GGA-PBEsol predicts that a N atom occupying an As lattice site ($\mathrm{N_{As}}$) in B3 aluminum arsenide (uncharged) has a N self-force constant (same in all directions) of 11.0 eV/Å². r²SCAN predicts that interstitial N in cubic BAs (F-43m) (charge -1) (remark: rough, as an atom is too loosely held to be harmonic) has an on-site force constant of N along the softest direction of 1.3 eV/Å², an on-site force constant of N along the intermediate principal axis of 13.1 eV/Å² and an on-site spring constant k$_{max}$ of nitrogen in the direction of greatest stiffness of 66.2 eV/Å². r²SCAN gives BN (F-43m) a N self-force constant (same in all directions) of 38.5 eV/Å². HSE gives a N atom occupying a Ge lattice site ($\mathrm{N_{Ge}}$) in zincblende Ge$_{0.5}$Si$_{0.5}$ (ordered structure, neutral defect with 1 unpaired electron, N relaxed off-site) (remark: from a small supercell, whose images affect the defect strongly) an on-site force constant of N along the softest direction of 5.3 eV/Å², an on-site force constant of N along the intermediate principal axis of 18.5 eV/Å² and an on-site spring constant k$_{max}$ of nitrogen in the direction of greatest stiffness of 18.5 eV/Å². GGA-PBEsol predicts that a N atom occupying a C lattice site ($\mathrm{N_{C}}$) in 4H-silicon carbide (P6$_{3}$mc) (4H, C(h) site, q = +1) has a N self-force constant (same in all directions) of 17.6 eV/Å². GGA-PBEsol gives N on Ge's site in diamond-cubic Ge (Fd-3m) (charge -1) (remark: from a small supercell, whose images affect the defect strongly; the host's gap nearly or wholly closes in this functional; the force constants are rough) a N self-force constant (same in all directions) of 6.5 eV/Å². r²SCAN predicts that a N atom occupying an O lattice site ($\mathrm{N_{O}}$) in monoclinic hafnium oxide (P2$_{1}$/c) (-1 charged defect at the triply coordinated oxygen position) has an on-site force constant of N along the softest direction of 5.2 eV/Å², an on-site force constant of N along the intermediate principal axis of 20.6 eV/Å² and an on-site spring constant k$_{max}$ of nitrogen in the direction of greatest stiffness of 37.5 eV/Å². GGA-PBEsol gives N on P's site in zinc-blende BP (F-43m) (neutral) a N self-force constant (same in all directions) of 18.9 eV/Å². HSE gives N on a lattice site ($\mathrm{N_{Si}}$) in diamond cubic silicon (Fd$\bar{3}$m) (in the q = +1 charge state) a N self-force constant (same in all directions) of 10.3 eV/Å². r²SCAN predicts that a N atom occupying an O lattice site ($\mathrm{N_{O}}$) in α-beryllium oxide (charge-neutral, 1 unpaired spin) has an on-site force constant of N along the softest direction of 15.3 eV/Å², an on-site force constant of N along the intermediate principal axis of 22.0 eV/Å² and an on-site spring constant k$_{max}$ of nitrogen in the direction of greatest stiffness of 22.0 eV/Å². r²SCAN predicts that a N atom occupying an O lattice site ($\mathrm{N_{O}}$) in alpha-alumina (R$\bar{3}$c) (charge-neutral, 1 unpaired spin) has an on-site force constant of N along the softest direction of 10.9 eV/Å², an on-site force constant of N along the intermediate principal axis of 19.3 eV/Å² and an on-site spring constant k$_{max}$ of nitrogen in the direction of greatest stiffness of 25.9 eV/Å². r²SCAN gives N on O's site in bixbyite In2O3 (Ia-3) (neutral, 1 unpaired electron) an on-site force constant of N along the softest direction of 6.3 eV/Å², an on-site force constant of N along the intermediate principal axis of 10.0 eV/Å² and an on-site spring constant k$_{max}$ of nitrogen in the direction of greatest stiffness of 18.3 eV/Å².